Task: estimate the r2SCAN meta-GGA result for ZrTi₃Ta₄Si₄ (I4mm).
Answer: density of states within about 0.4 eV of the Fermi level 0.491 states/eV per atom, highest zone-centre vibration of the computed cell 403.9 cm⁻¹ and energy of mixing from ZrTaSi and TiTaSi in the P4/nmm structure 14.06 meV/atom

Q: What does DFT (PBEsol) give for BaAu₅ (F4̄3m)?
A: The density of states within about 0.2 eV of the Fermi level is 0.443 states/eV per atom, the Drude plasma energy (mean over directions) is 4.026 eV and the resistivity times mean free path, ρλ (mean over directions) is 19.33 10⁻¹⁶ Ω m².

Task: estimate the AM05 result for YLuTi₂N₂O₄ (C2).
Answer: mean electronic relative permittivity 8.064 and long-wavelength refractive index (mean over directions) 2.840

Task: estimate the PET-OMAD-S (machine-learned potential) result for Ti3MoSi2 (Cmmm).
Answer: shear modulus (Hill average) 66.15 GPa, Young's modulus (Hill average) 173.8 GPa, Poisson's ratio (Hill average) 0.314, longitudinal speed of sound in a polycrystal 6.609 km/s, transverse speed of sound in a polycrystal 3.441 km/s and elastic Debye temperature 468.5 K

Task: estimate the DFT (PBEsol) result for AgLi₂LaP₂ (P3̄m1) (+3% [0001] uniaxial strain).
Answer: energy relative to the unstrained cell 5.740 meV/atom and uniaxial stress, positive in tension 3.482 GPa

Q: What does HSE06 hybrid DFT give for Pb₂Ge₃ (R3m)?
A: The density of states within about 0.2 eV of the Fermi level is 0.093 states/eV per atom.

Q: What does HSE06 hybrid DFT give for Mg₂InNbO₆ (R3)?
A: The mean electron mass is 1.13 m_e.

Q: What does DFT-LDA give for Li₃Sr₃P₂Sb (P6̄2m)?
A: The theoretical band gap is 0.9 eV.